First-principles data

* MgScPt [#63], -4.5% biaxial strain in the (001) plane: DFT-HSE06 density of states within about 0.2 eV of the Fermi level 0.475 states/eV per atom, energy relative to the unstrained cell 46.19 meV/atom, mean in-plane stress, positive in tension -8.826 GPa